Computed values

PBEsol+D3 run on B3 beryllium telluride, (001) plane strained biaxially by +1.6% finished: computed energy band gap = 1.60 eV [expt.: unstrained BeTe (F-43m): band gap = 2.8 eV (indirect)]
PET-OMAD-S (machine-learned potential) run on Ag₄Sc (#87) finished: compression modulus = 109 GPa